First-principles data

r2SCAN+rVV10 gives a gain peak (mostly the O-H stretch of weakly hydrogen-bonded OH bonded to Si) in the infrared difference spectrum (after less before, reacting groups only, field normal to the surface, 20 cm-1 line width) of the step O-H* + HfCl4 → O-HfCl3* + HCl on fully OH-covered Si-face 4H-SiC(0001) surface (one OH on each surface Si) (cell area 1.0 nm²) (remark: not checked against measurements; an idealized termination; the product may have lower forms) an IR intensity gain per cell, expressed as a single line of equal peak height of 23 km/mol.
DD-PBE0 on HSE06 geometries predicts that the point defect Os_Si in β-Si3N4 (charge -1, spin 1/2, about Cs symmetry, nucleus: Si with 4 N at 1.67 to 1.78 Å, 2.71 Å from the atom with the most spin) has an atomic spin population (Voronoi partitioning) of 0.003 electrons.
r2SCAN+rVV10 predicts that interstitial Pt in In4AsP3 (P-43m) (an ordered alloy) (remark: the spin is unsure; a lower state may be missing) has an unpaired electron number in the q = +1 state of 1, an unpaired electron number in the q = 0 state of 0.0 and a m_loc(Pt), q = +1, PAW-sphere projection of 0.24 Bohr magnetons.
r2SCAN+rVV10 gives a single F adatom on the Ag(100) surface a distance to the closest Ag atom at the energetically most favorable site of 2.41 Å, an adatom z coordinate at its ground-state site, with the clean surface's topmost atom at z = 0 of 1.22 Å, a Bader charge in the ground-state adsorption site of -0.74 e and an abs(μ_spin) on the adatom (Hirshfeld, lowest site) of 0.00 Bohr magnetons.
r2SCAN gives an ordered substitutional alloy with Y occupying 1/16 of the Mo sites in Mo (Im-3m, cubic) (neutral Mo15Y supercell, space group Pm-3m, uniaxial tension along [100], transverse stresses relaxed) a transverse strain ε⊥ orthogonal to [010] and the load under an applied tensile strain of 15% of -4.1 % and a transverse strain ε⊥ orthogonal to [010] and the load under an applied tensile strain of 17.5% of -4.9 %.
RPBE//r2SCAN+rVV10 gives the reaction Mg(C5H5)2(g) → MgC5H5* + C5H5* (dissociative adsorption; MgC5H5 goes to the N atom and C5H5 to the Ga atom) at two top atoms that face each other across a trough (bare Ga and bare N) on GaN(10-10) clean surface (1.32 nm² surface cell) (remark: r2SCAN+rVV10 missed its lab check on barriers; a higher saddle may lie on the way; a lower path may exist; crowded by its periodic images; the saddle covers only a later part of the step; the saddle covers only part of the step) a reverse activation energy of 0.04 eV.
DD-r2SCAN gives the point defect Mo_Zn in wurtzite ZnO (spin state with total moment 0 μB for defect charge +4 and 1 μB for defect charge +3) (remark: an unsure charge correction; such barriers missed their lab check, and real ones can be far lower) a non-radiative electron-capture barrier by Marcus theory, starting from charge state +4 of 0.49 eV, a ΔEb for hole capture, q = +3 (classical, from potential energy curves along the configuration coordinate) of 0.04 eV and a Marcus activation energy for hole capture by the defect in charge state +3 of 0.04 eV.
r2SCAN+rVV10 predicts that the reaction O-H* + AlMe2(OiPr) → O-AlMe(OiPr)* + CH4 (first ligand exchange) on hydroxylated ZrO2(-111) of the monoclinic phase, with 4.5 bridging OH groups per nm² (1.33 nm² supercell) has a TS bond length of the new H-C bond of 1.52 Å, a TS bond length of the new Al-O bond of 1.85 Å, a TS bond length of the scissile O-H bond of 1.14 Å, a TS bond length of the scissile Al-C bond of 2.25 Å and a lower limit of the transition-state imaginary vibrational frequency of 973 cm^-1.